According to vdW-DF3-opt2, Ge$_{3}$Bi$_{2}$Te$_{6}$ in R$\bar{3}$m has an electron band mass of 0.10 mₑ.
According to DFT-PBEsol, LaAlOSe$_{2}$ in P4/nmm has an electron band mass of 1.20 mₑ.
At the DFT-r2SCAN level, ordered Cd$_{0.4}$Hg$_{0.6}$S$_{0.8}$Se$_{0.2}$ in Imm2 shows an electron band mass of 0.04 mₑ.
According to DFT-r2SCAN, Sn$_{2}$MgO$_{3}$ (tin magnesium oxide) in Pmn2$_{1}$ ((001)-plane biaxial strain: -1%) has an electron band mass of 0.45 mₑ.
At the HLE16 level, NiAs-type beryllium selenide (under an applied pressure of 8 GPa) shows an electron band mass of 0.41 mₑ.
According to rVV10, C$_{6}$Cl$_{2}$N$_{4}$S$_{2}$ in P2$_{1}$/c has an electron band mass of 1.78 mₑ.
At the DFT-PBEsol level, CsK$_{2}$Au$_{3}$C$_{6}$ (cesium potassium gold carbide) in C2/m shows an electron band mass of 0.39 mₑ.
At the vdW-DF-cx level, C$_{24}$H$_{28}$N$_{2}$O$_{4}$ in C2/c (under an applied pressure of 3 GPa) shows an electron band mass of 1.34 mₑ.
According to DFT (LDA), Cs2SnCl5Br in I4mm has an electron band mass of 0.51 mₑ.
At the DFT-r2SCAN level, ordered In$_{0.25}$Ga$_{0.25}$Al$_{0.5}$Sb in R3m shows an electron band mass of 0.05 mₑ.
According to HISS, C8H8N2O2 in C2/c has an electron band mass of 1.81 mₑ.
At the rev-vdW-DF2 level, BiNS$_{2}$F$_{6}$ in Cmmm (strained +2.25% in shear between [100] and [010]) shows an electron band mass of 1.76 mₑ.
At the rVV10 level, C20H14N4 in P-1 (remark: doubtful: the cell isn't fully relaxed) shows an electron band mass of 2.40 mₑ.
At the DFT-r2SCAN level, Pb$_{7}$SSe$_{4}$Te$_{2}$ in R$\bar{3}$m (uniaxial strain ∥ [11$\bar{2}$0]: -0.8%) shows an electron band mass of 0.15 mₑ.
At the DFT-PBEsol level, Cs$_{3}$AuGe$_{4}$ (cesium gold germanide) in Pmmn ((001)-plane biaxial strain: +2.4%) shows an electron band mass of 0.92 mₑ.
At the DFT-PBEsol level, Ba$_{2}$HgMoO$_{6}$ (barium mercury molybdenum oxide) in I4/m shows an electron band mass of 0.39 mₑ.